Al(110)/V2C(010), coincidence cell 4 by r2SCAN+rVV10 -> separation work 4.01 J/m2, shortest nearest-neighbour distance across the interface 1.98 Å, contact potential difference (CPD) 0.563 eV
Ta4AlC3(0001)/Cu3NbS4(110) by r2SCAN+rVV10 -> shortest nearest-neighbour distance across the interface 2.50 Å, potential step due to the interface dipole -0.746 eV
Ca2AsI (R-3m) by DD-r2SCANH with spin-orbit coupling -> Eg^dir − Eg (DD-r2SCANH) 0.44 eV
As2Te3(001) covered by TaC(100) by r2SCAN+rVV10 with HSE06 band edges (remark: this method failed a lab check: a barrier's change between two metals on one substrate) -> ΦBn 0.332 eV, ΦBp 0.333 eV
InGaSb2(001) [zincblende (100)]/Te(10-10) by r2SCAN+rVV10 -> separation work 0.442 J/m2, shortest nearest-neighbour distance across the interface 2.86 Å, potential step due to the interface dipole -0.184 eV
PdAs2(110)/Sr2Nb5O9(001), coincidence cell 2 by r2SCAN+rVV10 -> separation work 1.17 J/m2, shortest nearest-neighbour distance across the interface 2.77 Å, contact potential difference (CPD) 3.51 eV
CdP2(100) covered by Pt2Si3(10-10) by r2SCAN+rVV10 with HSE06 band edges (remark: this method failed a lab check: a barrier's change between two metals on one substrate) -> ΦBn 0.911 eV, ΦBp 1.21 eV
2D heterostructure PtSeTe/PdSe2 by HSE06 with r2SCAN's spin-orbit shift -> calculated bandgap of PdSe2 2.25 eV, calculated bandgap of PtSeTe 1.13 eV
P42/mnm RuO2(100) on F-43m ScNiSb(110) by r2SCAN+rVV10 -> shortest nearest-neighbour distance across the interface 1.86 Å, potential step due to the interface dipole 1.78 eV
NiSi(001)/AgAlSe2(110) by r2SCAN+rVV10 (remark: this method failed a lab check: work of separation) -> separation work 1.12 J/m2
Ca2Pt3O8(0001)/hexagonal MoTe2(0001) by r2SCAN+rVV10 -> separation work 0.413 J/m2, shortest nearest-neighbour distance across the interface 3.36 Å, potential step due to the interface dipole -1.45 eV
Er6Al2Ge7 (C2/m) by r2SCAN (remark: the crystal is unstable) -> energy released on reaction with solid magnesium 0.52 eV per Mg atom
GaGeTe(0001)/cubic C(110) by r2SCAN+rVV10 -> shortest nearest-neighbour distance across the interface 2.37 Å
P3121 BaZnO2(01-12) on F-43m InP(100), fit 2 by r2SCAN+rVV10 with HSE06 band edges -> hole barrier from BaZnO2 into InP -1.66 eV, electron barrier from InP into BaZnO2 0.935 eV
TiSe(10-10)/Bi2O2Se(112) by r2SCAN+rVV10 -> shortest nearest-neighbour distance across the interface 2.55 Å, potential step due to the interface dipole 0.0844 eV
Bi2Ir2O7(110)/InAs(110) by r2SCAN+rVV10 -> shortest nearest-neighbour distance across the interface 1.81 Å, potential step due to the interface dipole 0.287 eV
R-3m CuRhO2(11-20) on I-42d CuInSe2(103) by r2SCAN+rVV10 with HSE06 band edges -> hole barrier from CuRhO2 into CuInSe2 -0.229 eV, electron barrier from CuInSe2 into CuRhO2 1.32 eV
LiC(011)/Sb2Se3(101) junction, coincidence cell 2 by r2SCAN+rVV10 with HSE06 band edges -> hole barrier from LiC into Sb2Se3 -0.945 eV, electron barrier from Sb2Se3 into LiC 2.36 eV
RbLuSe2(10-14)/trigonal SiO2(10-10) by r2SCAN+rVV10 -> shortest nearest-neighbour distance across the interface 2.05 Å
BaTiO3/KNbO3 on KNb0.5Sb0.5O3(001) by a dielectric-dependent hybrid + SOC -> hole barrier from BaTiO3 into KNbO3 0.0680 eV, calculated bandgap of BaTiO3 3.20 eV, calculated bandgap of KNbO3 2.91 eV
Rb2PtC2(10-10)/Dy2O3(110) by r2SCAN+rVV10 -> separation work 0.865 J/m2, shortest nearest-neighbour distance across the interface 2.63 Å, potential step due to the interface dipole -1.75 eV
Nb4O5(101)/Sc5Ge3(0001) by r2SCAN+rVV10 -> separation work 3.29 J/m2, shortest nearest-neighbour distance across the interface 1.95 Å, contact potential difference (CPD) 1.11 eV
Fe3O4(100)/CrN(100) by r2SCAN+rVV10 (remark: this method failed a lab check: work of separation) -> separation work 2.88 J/m2
TaN(10-10) [P-6m2]/monoclinic Al2O3(100), coincidence cell 2 by r2SCAN+rVV10 -> shortest nearest-neighbour distance across the interface 1.94 Å, potential step due to the interface dipole 0.745 eV
Ca2Ge(100)/AlSb(111)B, coincidence cell 2 by r2SCAN+rVV10 -> separation work 1.45 J/m2, shortest nearest-neighbour distance across the interface 2.38 Å, potential step due to the interface dipole -1.61 eV
PtSb(10-10)/CuS2(100) by r2SCAN+rVV10 -> separation work 0.526 J/m2, shortest nearest-neighbour distance across the interface 2.81 Å, contact potential difference (CPD) -0.707 eV
Na(110)/CoGe2(110) by r2SCAN+rVV10 -> separation work 1.35 J/m2, shortest nearest-neighbour distance across the interface 2.75 Å, contact potential difference (CPD) -1.76 eV
CaZnOS (P63mc) by HSE06 -> calculated Eg 4.0 eV; vs experimental value: band gap = 3.7 eV (hexagonal)
PdSb2(111)/B6O(0001) by r2SCAN+rVV10 (remark: this method failed a lab check: work of separation) -> separation work 2.83 J/m2
Ag(100)/TlBiTe2(10-14) by r2SCAN+rVV10 (remark: this method failed a lab check: work of separation) -> separation work 1.07 J/m2
junction between β-Ga2O3 and β-(In0.25Ga0.75)2O3 on β-In0.25Ga1.75O3(−201) by a dielectric-dependent hybrid + SOC (remark: this method failed a lab check: barrier for holes) -> hole barrier from β-Ga2O3 into β-(In0.25Ga0.75)2O3 -0.218 eV
Pnma SrNbO3(101) on P42/nmc ZrO2(001) by r2SCAN+rVV10 with HSE06 band edges (remark: this method failed a lab check: a barrier's change between two metals on one substrate) -> ΦBn 0.773 eV, ΦBp 4.92 eV